Computed values

- ZrBiSe (space group Immm, #71): optB88-vdW N(E) within ~0.2 eV of EF 0.254 states/eV per atom
- In5N2AsSb2 (space group Cm, #8): PET-MAD-S 1.6 (machine-learned potential) V/N 24.4 Å^3/atom
- BaMn2Bi2 (space group I4/mmm, #139), at 2 GPa: PBEsol wavenumber of the lowest-lying optical phonon at the Brillouin zone centre (negative if imaginary) 46.11 cm-1
- Li2GeSiS4 (space group Fmm2, #42): PBEsol formation enthalpy -0.85 eV atom⁻¹
- BaSc3Al8 (space group P3m1, #156): rev-vdW-DF2 N(E) within ~0.4 eV of EF 0.594 states/eV per atom
- BeNaAgSiSe4 (space group I-4, #82), -2.4% [110] uniaxial strain, lateral dimensions fixed: RS-DDH calculated Eg 2.85 eV
- CsMg4PAs2 (space group P4/mmm), +2% biaxial strain in the (100) plane: MACE-MPA-0 (machine-learned potential) V/N 27.8 Å^3/atom
- Ba8CuAu3 (space group C2/m, #12): PBEsol calculated Eg 0.00 eV
- CaScPt2 (space group Amm2, #38): HSE06 calculated Eg 0.00 eV
- InAl2As2Bi (space group Pm, #6), with the lattice vectors of InAl2As2Sb: SevenNet-0+D3(BJ) (machine-learned potential) (remark: without LO-TO splitting) highest phonon wavenumber at q = 0 (without LO–TO splitting) 328 cm-1
- As2Te2Se (space group Immm, #71): PBEsol (remark: without LO-TO splitting) highest phonon wavenumber at q = 0 (without LO–TO splitting) 182 cm-1
- KTlIn2Cl4 (space group P2/m, #10): r²SCAN (remark: doubtful) hole effective mass (harmonic mean over directions) 0.420 m₀